Simulation summary

According to r2SCAN shifted to the HSE06 gap + spin-orbit coupling, Rb3K2NpO6 in C2/m, #12 has an a-axis refractive index at 589 nm of 1.83, a refractive index along the b axis at 589 nm of 1.83 and an index of refraction at 589 nm for light polarized perpendicular to the ab-plane of 1.85.
According to r2SCAN shifted to the HSE06 gap, Rb3Sr2BiO6 in C2/m, #12 has an index of refraction at 589 nm for light polarized perpendicular to the ab-plane of 1.90, an a-axis refractive index at 589 nm of 1.95 and a refractive index along the b axis at 589 nm of 1.95.
According to r2SCAN+U shifted to the HSE06 gap, LaMnAl11O19 in P63mc has a refractive index for 589 nm light polarised normal to the c axis of 1.76 and a refractive index nc at 589 nm of 1.75.
At the r2SCAN+U shifted to the HSE06 gap level, BiMn2O6 in P-31m, #162 shows a refractive index for 589 nm light polarised normal to the c axis of 2.96 and a refractive index nc at 589 nm of 3.06.
At the r2SCAN+rVV10 shifted to the HSE06 gap level, barium tritelluride in P-42_1m, #113 shows a refractive index for 589 nm light polarised normal to the c axis of 4.31 and a refractive index nc at 589 nm of 5.00.
At the r2SCAN+rVV10 shifted to the HSE06 gap level, KMgSbTe3 in P2_1/m, #11 shows a refractive index at 589 nm at 5° to the c axis of 3.30, a refractive index (589 nm, nearly ⊥ bc plane) of 4.11 and a refractive index along the b axis at 589 nm of 5.43.
According to r2SCAN+rVV10 shifted to the HSE06 gap, C18H13BrS in P-1, #2 has a RI at 589 nm (vibration direction 4° from a) of 1.81, a refractive index at 589 nm at 40° to the c axis of 2.00 and a refractive index at 589 nm for light polarized at 48° to b of 2.16.
At the r2SCAN+rVV10 shifted to the HSE06 gap level, GaSe2 in P-1, #2 shows a RI at 589 nm (vibration direction 32° from a) of 2.63, a refractive index at 589 nm for light polarized at 47° to b of 2.79 and a refractive index at 589 nm at 40° to the c axis of 3.03.